Computed values

Formula, Space group, Case, Theory, Remark, Result
Ir₃NiSi₂ (iridium nickel silicide), "P4̄m2, No. 115", "substitutional As impurity at the Si site, substituted fraction x = 1/8", r2SCAN+SOC, -, density of states within about 0.4 eV of the Fermi level 0.552 states/eV per atom
NbTi₃O₈ (niobium titanium oxide), "Cm, No. 8", "neutral Ti vacancy (site 1 of 3), 36-atom simulation cell", hybrid DFT (HSE06), -, density of states within about 0.4 eV of the Fermi level 0.281 states/eV per atom
Ge1 S1 Sc2, "R3̄m, No. 166", "substitutional As impurity at the S site, substituted fraction x = 1/7", N12-SX, -, density of states within about 0.4 eV of the Fermi level 0.236 states/eV per atom
Ir₃RhSi₄ (iridium rhodium silicide), "Pm, No. 6", "neutral native Ir interstitial, 32-atom simulation cell", DFT (PBEsol), doubtful: a label or description may not fit the structure that was computed, density of states within about 0.4 eV of the Fermi level 0.333 states/eV per atom
intermetallic SrCa₆Mg₂, "P4/mmm, No. 123", "substitutional La impurity at the Ca site (site 2 of 3), substituted fraction x = 1/24", DFT (r2SCAN), -, density of states within about 0.4 eV of the Fermi level 1.060 states/eV per atom
YB₄ (yttrium boride), "P4/mbm, No. 127", "substitutional N impurity at the B site (site 1 of 3), substituted fraction x = 1/32", r2SCAN+rVV10, -, density of states within about 0.4 eV of the Fermi level 0.125 states/eV per atom
YMn₂Si (yttrium manganese silicide), "R3m, No. 160", "neutral Mn vacancy (site 2 of 2), 32-atom simulation cell", DFT (PBEsol), -, density of states within about 0.4 eV of the Fermi level 0.846 states/eV per atom; spin polarisation near the Fermi level -1.25 %; net spin moment of the cell 4.492 μB; largest spin moment on one atom 1.623 μB
intermetallic Ru₃CoAl₄, "P4/mmm, No. 123", "substitutional Ga impurity at the Co site, substituted fraction x = 1/4", hybrid DFT (HSE06), -, density of states within about 0.4 eV of the Fermi level 0.363 states/eV per atom
intermetallic Mg₄Co, "C2/c, No. 15", -, MS-PBEl, -, density of states within about 0.4 eV of the Fermi level 0.447 states/eV per atom; spin polarisation near the Fermi level -22.52 %; largest spin moment on one atom 1.306 μB
intermetallic Nb₄Pd₅, "I4/mmm, No. 139", "neutral Pd vacancy (next to 4 Nb and 8 Pd), 27-atom simulation cell", r2SCAN-L, -, density of states within about 0.4 eV of the Fermi level 0.849 states/eV per atom
RuCuPt3Al2, I4mm, -, DFT (r2SCAN), -, density of states within about 0.4 eV of the Fermi level 0.665 states/eV per atom; energy of mixing from RuCu4Al2 and RuPt4Al2 in the I4mm structure -122.5 meV/atom
Sr₂Ag₄BiSb₃ (strontium silver bismuth antimonide), "C222, No. 21", "substitutional Si impurity at the Sb site (4-fold site), substituted fraction x = 1/9", HSEsol, -, density of states within about 0.4 eV of the Fermi level 0.225 states/eV per atom